Crystal, Case, Functional, Remark, Result
bare Ru(0001) slab, "reaction [C5H7O2]* + Ru(tmm)(CO)3 → [C5H7O2]Ru(tmm)(CO)2* + CO (Ru(tmm)(CO)3 = tricarbonyl(trimethylenemethane)ruthenium) at a full inhibitor layer of acetylacetone (enol) (bound by Hacac → C5H7O2* + ½ H2; 2.5 per nm²), less one molecule per cell,, 1.57 nm² cell", rev-vdW-DF2//r²SCAN+rVV10, not checked against measurements; a higher saddle may lie on the way; the top may be a constrained point on the way into the layer, "transition-state level, with the zero of energy at the separated reactants -0.01 eV"
bare Cu(111) slab, "reaction Ru(EtCp)2 → C14H17Ru* + H* (by C-H scission; Ru(EtCp)2 = bis(ethylcyclopentadienyl)ruthenium) at a full inhibitor layer of butanoic acid (bound by nPrCOOH → C4H7O2* + ½ H2; 6.1 per nm²), 1.48 nm² cell", r²SCAN+rVV10, "not checked against measurements; a surface atom is drawn up, over an unknown barrier; from a constrained structure, not a true saddle", "transition-state level, with the zero of energy at the separated reactants 3.85 eV; activation energy E_a referenced to the adsorbed state 4.37 eV; inhibitor-induced shift in transition-state energy (inhibited minus uninhibited surface, each at its best site) 3.89 eV"